DFT results

Crystal & Symmetry & Functional & Atomic volume [A^3/atom] \\
\hline
tetragonal ScNi$_{2}$Zn & P4/mmm & DFT (PBEsol) & 13.3 \\